Simulation summary

| Compound | Symmetry | Case | Functional | Remark | Result |
|---|---|---|---|---|---|
| HfOsP | P-62m | r2SCAN-optimized geometry | HSE06 + Boltzmann transport with a constant mean free path | the same calculation in r2SCAN missed its lab check; so anisotropic that a polycrystal's value can lie far from the mean | apparent carrier density from the size of the mean Hall coefficient at 295 K 1.00 ×10²² cm⁻³; Hall mobility at 295 K per nm of mean free path 3.53 cm²/(V s) |
| chlorine-terminated m-HfO2(-111) with a Cl surface density of 9.2 nm⁻² | - | reaction HfBr3* + Cl* + HBr(g) → HfBr4* + HCl(g) at a top Hf atom (originally bonded to 4 O and 3 Cl), 1.31 nm² supercell | r2SCAN+rVV10 | not checked against measurements; includes the strain of a crowded layer; may include a rearrangement of the surface | reaction energy of the ligand's uptake -0.03 eV |
| m-zirconia | - | calcium incorporated on the zirconium sublattice, using elemental reference phases for the atomic chemical potentials | rev-vdW-DF2 with HSE06 band edges | not checked against measurements | formation energy with Fermi level in mid gap 3.20 eV; most stable charge with Fermi level in mid gap -2 e |
| wurtzite AlN co-doped with Ca (16.7% of cation sites) and Hf (16.7% of cation sites) | - | single-domain (0001) epitaxial film, -1% biaxial strain, alloy modeled by one Al32Ca8Hf8N48 SQS | DFT (LDA) | not checked against measurements | piezoelectric constant e33 1.74 C/m²; piezoelectric constant e31 -0.81 C/m²; piezoelectric constant e15 -0.43 C/m²; piezoelectric constant e31,f of a clamped film -1.75 C/m² |
| 2H-tungsten diselenide | P6_3/mmc | scandium incorporated on the tungsten sublattice | DFT-HSE06 | less sure for a partly filled d or f shell; a charge may not be stable; not checked against measurements | transition level above valence band (-2/-3) 1.50 eV; transition level below conduction band (-2/-3) 0.01 eV |
| regular Si-O bond near the interface of monoclinic HfO2(001) on amorphous SiO2 | - | 0.6 Å into the amorphous SiO2 from interface 1, total charge 0, reaction: Si-O + H2O → Si-OH + H-O | HISS | one path at one site in one model; the bonds that change differ from those named; not checked against measurements | forward barrier 1.71 eV; reverse barrier 1.59 eV; reaction energy (final less initial state) 0.11 eV |
| amorphous InGaO_x (In/Ga = 1/1) | - | O atom (bonded to 3 In; 1.54 Å from the defect) at interstitial H (charge -1; as a hydroxyl; nearest metals Ga at 2.3 Å, In at 2.5 Å, In at 2.7 Å, In at 2.7 Å and In at 2.9 Å) | DFT-r2SCAN | not checked against measurements; a learned potential made the glass; metals trap two of the electrons, and in HSE06 such forms are almost never as stable as charge +1; without the cell's charged background, about 0.2 eV higher per unit of positive charge; with the core hole its sign may differ | initial-state O 1s binding-energy shift (relative to its element's mean in the defect-free film) -0.32 eV; initial-state O 1s binding-energy shift (relative to the same atom without the defect) 0.18 eV |
| (101)-oriented α-cristobalite SiO2 with a single-silanol surface concentration of 4.9 × 10¹⁴ cm⁻² | - | C atom (in C4H12N2Sn; bonded to 3 H and N; C-N 1.46 Å; one of 3 alike) of the adsorbed product of the step O-Sn(NMe2)3* + H → O-Sn(NMe2)2* + HNMe2 (earlier: Sn(NMe2)4 binds at O-H and loses NMe2 as HNMe2), adsorbed at an areal density of 0.61/nm² | PBEsol ΔSCF on r2SCAN+rVV10 geometries | not checked against measurements; the product may have lower forms | core-level C 1s binding-energy shift (relative to C bonded to 3 H and N in gaseous Sn(NMe2)4) 0.40 eV |
| Sr2ZrO4 in the Ruddlesden-Popper structure | - | (001) film, in-plane strain εxx = εyy = -2%, space group Pbca, ideal RP cell frame with a ≤ b | DFT (LDA) | the same calculation in PBEsol on the r2SCAN+rVV10 structure missed its lab check | optical permittivity along a 4.23; optical permittivity along b 4.23; optical permittivity along c 4.18 |
| B2Br4(g) dissociating to BBr2(g) + BBr2(g) | - | parent molecule: diboron tetrabromide | ωB97M-V//ωB97X-D3(BJ) | not checked against measurements | bond dissociation energy at 0 K 4.44 eV |
| reaction MoH2Cp2* → MoH2(cyclo[CCHCHCHCH])(Cp)* + H* on Mo(110) precovered with 11.4 NH per nm² | - | supercell area of 1.75 nm² | r2SCAN+rVV10//rev-vdW-DF2 | the same calculation in rev-vdW-DF2 missed its lab check on clean surfaces' barriers; the layer rearranges into a higher form than its reference, and a lower one may exist; the barrier may be too low, as DFT didn't follow the whole path; it binds differently on the clean surface | energy of the transition state less that on the clean surface, both relative to the gas 4.62 eV |
| charge-compensated Mg-doped tetragonal HfO2 (P42/nmc) with Mg on 3.12% of cation sites and vacancies on 1.56% of O sites | - | coherent with the (001) plane of the polar phase at +1% biaxial strain, in its own most stable orientation, one SQS supercell (Hf31MgO63) | r2SCAN+rVV10 | the tetragonal cell is distorted, and is tetragonal only on average | volume per cation site 33.63 Å³; mean in-plane stress (positive if tensile) 3.8 GPa |